Calculated properties

SnY6P2S3 [No. 2] by HSE06 => D(E) averaged from about 0.4 eV below to about 0.4 eV above EF 0.258 states/eV per atom
TcTl2Cl6 [No. 225], Tl_Tc[0] defect, supercell size: 36 atoms by MS-PBEl => D(E) averaged from about 0.4 eV below to about 0.4 eV above EF 0.654 states/eV per atom
Sn2HfSc3C2 [No. 156], Sc_Hf[0] defect, supercell size: 32 atoms by vdW-DF3-opt1 => D(E) averaged from about 0.4 eV below to about 0.4 eV above EF 0.353 states/eV per atom
L10 PtCo [No. 123], In_Pt defect, with 25% indium by HSE06 => D(E) averaged from about 0.4 eV below to about 0.4 eV above EF 0.330 states/eV per atom, spin polarization near the Fermi level -39.24 %, M_tot per cell 9.196 μB, maximum site-projected spin moment 2.319 μB
Ti6Ir5 [Cmmm] by HSE06 => D(E) averaged from about 0.4 eV below to about 0.4 eV above EF 0.590 states/eV per atom
Ge7SiC4 [No. 156], Si_Ge[0] defect (site 3 of 7), supercell size: 36 atoms by LDA => D(E) averaged from about 0.4 eV below to about 0.4 eV above EF 0.177 states/eV per atom
In3PSb2 [P-3m1], Si substituting for P, 1 in 4 by PBEsol => D(E) averaged from about 0.4 eV below to about 0.4 eV above EF 0.501 states/eV per atom
Sn2PtIrMg4 [No. 187], Mn_Ir defect, 1 out of 4 by PBEsol+SOC => D(E) averaged from about 0.4 eV below to about 0.4 eV above EF 0.313 states/eV per atom, maximum site-projected spin moment 2.779 μB, maximum absolute m_orb over all atomic sites 0.032 μB
HoCu2Si2 [I4/mmm] by r2SCAN => D(E) averaged from about 0.4 eV below to about 0.4 eV above EF 0.713 states/eV per atom, spin polarization near the Fermi level -67.70 %, maximum site-projected spin moment 3.841 μB [measured: ordered moment 8.2 μB (for Ho)]
ScYCTe [No. 186] by LAK => D(E) averaged from about 0.4 eV below to about 0.4 eV above EF 0.150 states/eV per atom
SnInAu [No. 216], Ga_In defect, 1 out of 8 by HSE06 (remark: doubtful) => D(E) averaged from about 0.4 eV below to about 0.4 eV above EF 0.263 states/eV per atom
CaMg2Pd9 [P4/mmm], neutral Ca-on-Pd antisite (site 2 of 4), 24-atom cell by OFR2 => D(E) averaged from about 0.4 eV below to about 0.4 eV above EF 0.672 states/eV per atom
Al2ZnPdAg8 [No. 8], closely spaced impurity pair by LDA => D(E) averaged from about 0.4 eV below to about 0.4 eV above EF 0.304 states/eV per atom
Hf2MoPd [Fm-3m], neutral Pd vacancy, 32-atom cell by v2-sregTM => D(E) averaged from about 0.4 eV below to about 0.4 eV above EF 0.606 states/eV per atom
Ti3Zr3Ge2Si [No. 189] by r2SCAN => D(E) averaged from about 0.4 eV below to about 0.4 eV above EF 0.643 states/eV per atom
Ru2Ca2O7 [No. 74], Fe_Ru defect (site 1 of 2), 1 out of 8 by PBEsol => D(E) averaged from about 0.4 eV below to about 0.4 eV above EF 0.497 states/eV per atom, spin polarization near the Fermi level -2.45 %, M_tot per cell 3.814 μB, maximum site-projected spin moment 2.153 μB